Computed values

## Ge on Ga's site with added H near the interface of Si3N4 on the polar faces of GaN, 3.2 Å inside GaN from interface 1, Si3N4/GaN on the (0001) Ga face
TASK results
remark: one site in one model; the passivant doesn't stay bonded at the defect; the same calculation in HSE06 missed its lab check
transition level above valence band of GaN (+2/0): 2.08 eV

## O_i near the a-HfO2/a-InGa3Zn2O8 interface, 0.0 Å into the amorphous HfO2 from interface 2, bonded to 2 O at charge +2, bonded to 2 Hf + 1 In + 1 Zn at charge -2, Fermi level at the VBM of amorphous InGa3Zn2O8, against O2 molecules
r2SCAN results
remark: one site in one model; its depth differs with its charge; not checked against measurements
formation energy (charge +1): 0.41 eV

## theta-alumina, nitrogen at the oxygen position complexed with a vacancy on the aluminum sublattice, defect charge -1, electron spin 1/2, Al site with 4 Al–O bonds averaging 1.77 Å and O site with 3 O–Al bonds averaging 1.79 Å, symmetry approx. C1
PBEsol on HSE06 geometries results
remark: this charge is never the stable one
net spin on all the Al atoms: 0.04 electrons
net spin on all the N atoms: 0.54 electrons
net spin on all the O atoms: 0.42 electrons

## amorphous GaZnO_x (Ga/Zn = 5/1), Ga atom (bonded to 4 O; 2.31 Å from the defect) at an O vacancy (charge +2; the missing O was bonded to 3 Ga; nearest metals Ga at 1.9 Å, Ga at 2.2 Å, Ga at 2.3 Å, Ga at 3.0 Å and Ga at 3.5 Å)
r2SCAN results
remark: not checked against measurements; a learned potential made the glass; without the cell's charged background, about 0.2 eV higher per unit of positive charge; with the core hole its sign may differ
initial-state Ga 1s binding-energy shift (relative to its element's mean in the defect-free film): 0.15 eV
initial-state Ga 1s binding-energy shift (relative to the same atom without the defect): 0.52 eV

## wurtzite ZnO (P63mc), Ag on Zn's site next to Sn on Zn's site, charge +2, spin 1/2, about C1 symmetry, nucleus: Ag with 4 O at 2.03 to 2.51 Å, part of the defect and with the most spin
HSE06 results
net spin on the atom (in its Voronoi cell): 0.427 electrons
net s spin on the atom (in its PAW sphere): -0.003 electrons
net p spin on the atom (in its PAW sphere): 0.005 electrons
net d spin on the atom (in its PAW sphere): 0.405 electrons

## amorphous In-Ga oxide (In:Ga = 2:1), O atom (bonded to 2 In and 1 Ga; 3.07 Å from the defect) at an O vacancy (charge +2; the missing O was bonded to 4 In; nearest metals In at 2.3 Å, In at 2.4 Å, In at 2.5 Å, In at 2.8 Å and In at 3.0 Å)
r2SCAN results
remark: such values missed their lab check; a learned potential made the glass
quadrupole coupling C_Q of ¹⁷O: 6.00 MHz
field-gradient asymmetry η: 0.68

## gas-phase ligand exchange Ni(acac)2 + AlI3 → Ni(acac)I + Al(acac)I2, acac: acetylacetonate
ωB97X-D3(BJ) results
remark: a ground state's spin is unsure
reaction entropy at 298 K and 1 bar: 3.6 J/(mol K)
zero-point contribution to the reaction enthalpy: 2.5 kJ/mol

## W (Im-3m), randomly placed Zn atoms on W sites, 6.0 per 100 lattice sites, atoms at rest, averaged over directions
r2SCAN + Kubo-Greenwood on PBEsol geometries results
remark: spin-orbit coupling, which is left out, would probably raise it
residual resistivity: 49.5 μΩ cm
residual resistivity per defect concentration: 8.2 μΩ cm per % of sites

## the gas-phase silylation Hf(N(CH3)2)4 + Si2H6 → Hf(N(CH3)2)3(SiH3) + SiH3N(CH3)2
ωB97X-D3(BJ) results
reaction entropy at 298 K and 1 bar: 9.9 J/(mol K)
zero-point contribution to the reaction enthalpy: 6.1 kJ/mol

## V_O with 2 added F near the m-HfO2(001)/a-SiO2 interface, depth in a-SiO2 = 0.6 Å, relative to interface 1
HSE06 results
remark: one site in one model; a metastable level; this method missed its lab check
transition level above valence band of monoclinic HfO2 (+1/0): 0.85 eV
transition level above valence band of monoclinic HfO2 (0/-1): 5.65 eV
transition level above valence band of monoclinic HfO2 (-1/-2): 4.96 eV

## W2N (I41/amd), free-standing 0.79 nm thick (001) film, 12 atomic layers, both faces W-terminated and cut 0.14 Å above the next N layer, 300 K, current along the less conductive in-plane <100> axis
r2SCAN results
remark: not checked against measurements
ballistic conductance per width: 4.72 G₀/nm
ballistic conductance per cross-sectional area: 0.465 ×10¹⁵ S/m²
ratio to the bulk's ballistic conductance per area: 0.529
ratio to the bulk's conductivity (at the same constant relaxation time): 0.423

## monoclinic hafnium oxide (P21/c), lanthanum at the hafnium position complexed with tin at the hafnium position, charge -1, atom: Sn with 6 O at 1.97 to 2.14 Å, part of the defect
HSE06 ΔSCF on r2SCAN geometries results
remark: such values missed their lab check, which had only other elements
core-level Sn 3d binding-energy shift (relative to Sn on Hf's site at charge 0): -0.31 eV

## bare Rh(111), ordered monolayer of the phosphonic acid C6H2F5O3P (R-PO(OH)2 → RPO3H* + ½ H2, R = pentafluorophenyl)
BEEF-vdW on rev-vdW-DF2 geometries results
remark: not checked against measurements; a small difference, which magnifies errors
reaction energy per added molecule (on going from 2.68 to 3.22 per nm², negative if favourable): -1.7 eV
reaction energy per added molecule (on going from 3.22 to 4.02 per nm², negative if favourable): -2.1 eV

## the reaction Si2H6* → 2 SiH3* on Ni-terminated δ-Ni2Si(100) (axes b < a < c) precovered with 5.7 CO per nm², 1.05 nm² cell
r2SCAN+rVV10//rev-vdW-DF2 results
remark: the same calculation in rev-vdW-DF2 missed its lab check on clean surfaces' barriers; the layer rearranges into a higher form than its reference, and a lower one may exist
reverse activation barrier from the separately adsorbed products: 1.29 eV
energy of the transition state relative to the gas-phase reactant: -1.47 eV
energy of the transition state less that on the clean surface, both relative to the gas: 1.02 eV

## clean Ir(111), band of the bend of CH bonded to two C, Ir and Pt (mixed with the C-C stretch of CH bonded to two C and Pt; wag of CH2 bonded to C and Ir; the 4th highest in wavenumber of 5 such; one mode per cell) at the reacting site after the step Pt(MeCp)Me3 → C9H15Pt* + H* (Pt(MeCp)Me3 dissociates at a C-H bond of the ring's methyl), slab model with a cell area of 1.0 nm²
rev-vdW-DF2 results
remark: such values missed their lab check in r2SCAN+rVV10; the product may have lower forms
harmonic wavenumber: 997 cm-1

## NiSi2 (Fm-3m), Cu migration by the vacancy mechanism, on Ni's site, paired with a vacancy of Ni
RPBE on r2SCAN geometries results
remark: not checked against measurements
solute-vacancy binding energy (positive if they attract): 0.10 eV

## bare θ-TaN(0001), ending in Ta, surface Ta atom (bonded to 3 N, and to 2 O and Cl of the adsorbate; level with the adsorbate-free surface's top heavy atom) beside reacted MoO2Cl2 (split into ClMo (on Ta), 2 × O (on Ta) and Cl (on Ta)), areal coverage of 1.12 per square nanometer
RPBE ΔSCF on r2SCAN+rVV10 geometries results
remark: its lab check passed, but had no case like this; the surface is metastable, as it has a lower form; other products may be lower
core-level Ta 4f7/2 binding-energy shift (relative to the substrate's own line): 0.01 eV

## cubic indium oxide, hafnium at the indium position complexed with magnesium at the indium position, charge +1, spin 1/2, on the In site with 6 O at a mean 2.18 Å and the In site with 6 O at a mean 2.19 Å, about C1 symmetry, nucleus: Mg with 6 O at 2.12 to 2.20 Å, part of the defect, 2.18 Å from the atom with the most spin
HSE06 results
remark: the isotropic part lacks core polarization
isotropic ²⁵Mg hyperfine coupling a: 2.02 MHz
axial ²⁵Mg hyperfine coupling b (A∥ = a + 2b): -0.23 MHz

## sublimation Ga2(C4H7O3)2(Me)4(s) → Ga2(C4H7O3)2(Me)4(g) (C4H7O3 has SMILES COC(=O)C(C)[O-]), molecular lattice, space group P21, primitive-cell Z = 2
rev-vdW-DF2 results
remark: this method missed its lab check on differences between like compounds
change in zero-point energy on sublimation: -4.7 kJ/mol

## the reaction NH3* → NH2* + H* on Mo(321) precovered with 7.2 Br per nm², 1.11 nm² cell
harmonic transition-state theory on rev-vdW-DF2 results
remark: this method missed its lab check on clean surfaces' barriers; any barrier to entering the layer is left out
log10 of the reaction probability per collision from the gas (300 °C, if the layer doesn't block it): -1.1

## amorphous In-Zn oxide (In:Zn = 1:3), Zn atom (bonded to 4 O; to 5 O without the defect; 3.28 Å from the defect) at interstitial H (charge -1; as a hydroxyl; nearest metals Zn at 2.4 Å, Zn at 2.7 Å, Zn at 2.7 Å, In at 2.8 Å and In at 2.9 Å)
r2SCAN results
remark: not checked against measurements; a learned potential made the glass; it may ionize in a larger cell; metals trap two of the electrons, and in HSE06 such forms are almost never as stable as charge +1; includes a lasting rearrangement of the glass; without the cell's charged background, about 0.2 eV higher per unit of positive charge; with the core hole its sign may differ
initial-state Zn 1s binding-energy shift (relative to its element's mean in the defect-free film): 0.35 eV
initial-state Zn 1s binding-energy shift (relative to the same atom without the defect): 0.17 eV

## the aqueous conversion of [TiO(C9H7NO)(H2O)4]²⁺ (distorted octahedral, singlet, ligand bound by 1 phenolic O, protonated at ring N) to [Ti(C9H7NO)(OH)2(H2O)3]²⁺ (octahedral, singlet, ligand bound by 1 phenolic O, protonated at ring N), balanced by liquid water; ligand, in any protonation state: 8-hydroxyquinolinate
r2SCAN-D4/SMD//B3LYP-D4 with no outer waters results
remark: not checked against measurements
standard Gibbs energy change at 25 °C: -16.9 kJ/mol

## gaseous MoClBr4, name: tetrabromochloromolybdenum
binary-encounter-Bethe (BEB) theory on Hartree-Fock orbitals with an ωB97M-V threshold results
remark: not checked against measurements; its ionization threshold is unsure
total electron-impact ionization cross section at 10 eV: 0.0549 Å²

## alpha-cristobalite SiO2 (101) surface carrying 4.9 × 10¹⁴ single silanols/cm², band of the Si-O stretch of OH bonded to Si (mixed with the bend of OH bonded to Si; motion of the slab's own bonds; 6 modes per cell) at the reacting site before the step O-H* + Mo(NtBu)2(NMe2)2 → O-Mo(NtBu)2(NMe2)* + HNMe2, slab model with a cell area of 1.6 nm²
PBEsol results
remark: such values missed their lab check in r2SCAN+rVV10
harmonic wavenumber (intensity-weighted mean): 906 cm-1

## YAG (Y3Al5O12) (Ia-3d), Nb on Al's site, on the 16a site with 6 O neighbours at a mean 1.92 Å
r2SCAN results
Bader charge of the Nb atom (defect charge +2): 2.94 e
Bader charge of the Nb atom (defect charge +1): 2.52 e
Bader charge of the Nb atom (defect charge 0): 2.05 e
Bader charge of the Nb atom (defect charge -1): 1.69 e
Bader charge of the Nb atom (defect charge -2): 1.45 e

## m-zirconia, palladium at the zirconium position, total magnetic moment 1 μB for q = -3 and 0 μB for q = -4
DD-r2SCAN results
remark: it has rearranged away from the named sites; a lower electronic state was found; one vibration describes it poorly; such barriers missed their lab check, and real ones can be far lower
classical capture barrier from the configuration-coordinate curves (electron capture at charge -3): 0.55 eV
Marcus capture barrier (electron capture at charge -3): 0.12 eV

## cubic diamond (carbon), native carbon interstitial complexed with the hydrogen interstitial, charge 0, Cs symmetry, local vibrational mode: the 3rd highest of 7, a bend or wag of H across its bond to C
r2SCAN results
harmonic wavenumber: 1819 cm-1
harmonic wavenumber (¹³C in place of ¹²C at the defect's C): 1804 cm-1
harmonic wavenumber (¹³C in place of ¹²C at a C 1.31 Å from the defect's C): 1806 cm-1

## molybdenum phosphide (P-6m2), C at a vacancy trap on the P sublattice, C uptake from CH4 with H2 evolution, at a site bordered by 6 Mo, counting the cost of creating the vacancy by moving one P to its elemental phase
RPBE on rescaled r2SCAN geometries results
remark: not checked against measurements
solution energy (without zero-point energy): 3.58 eV
solution energy (with zero-point energy from r2SCAN): 3.00 eV

## product complex (PC) for the ligand exchange SiF3CH3(g) + Al(CH3)3(g) → SiF2(CH3)2(g) + Al(CH3)2F(g), total electron spin 0
ωB97X-D3(BJ) results
Al-F distance (bond that the reaction forms): 1.70 Å
Al-F Mayer bond order (bond that the reaction forms): 0.92

## rhodium aluminide (Pm-3m), Y solute, chemical potentials bounded by the elemental phases or spontaneous vacancy formation, competing compounds not considered
r2SCAN results
remark: this method missed its lab check; may not be converged with the cell's size; this route is in doubt
equilibrium activation energy of diffusion by Rh vacancies, from its most stable site (Rh-rich): 9.58 eV
equilibrium activation energy of diffusion by Rh vacancies, from its most stable site (Al-rich): 4.23 eV

## N_O with added F near the a-SiO2/a-InGaZnO4 interface, depth in a-InGaZnO4 = 6.5 Å, relative to interface 1
HISS results
remark: one site in one model; its depth differs with its charge; not checked against measurements
binding energy (positive if bound) relative to a free F atom (charge -1 before and after): 2.83 eV
binding energy (positive if bound) relative to a free F atom (Fermi level at the CBM of amorphous InGaZnO4): 4.13 eV

## β-Si3N4(0001) with surface densities of 6.0 nm⁻² for NH2 and 6.0 nm⁻² for NH, band of the Si-N stretch of NH2 bonded to Hf and Si (4 modes per cell) at the reacting site before the step N-HfCl(NH2)2* + NH3 → N-Hf(NH2)3* + HCl (earlier: HfCl4 binds at N-H and loses Cl as HCl, then NH3 replaces the grafted group's Cl with NH2, releasing HCl (twice)), slab model with a cell area of 1.5 nm²
r2SCAN+rVV10 results
remark: not checked against measurements; less sure, as it couples to atoms that were held
infrared intensity (per cell, field normal to the surface): 29 km/mol